First-principles data

Q: What does revPBE give for hexagonal NiPdSi in P6₃/mmc?
A: The lowest optical phonon frequency at Γ (imaginary shown as negative) is -59.39 1/cm.

Q: What does DFT (PBEsol) give for ZnCdGeSiO6 in R3 (+1% uniaxial strain along [0001])?
A: The elastic strain energy is 0.476 meV per atom and the uniaxial stress σ (positive in tension) is 1.784 GPa.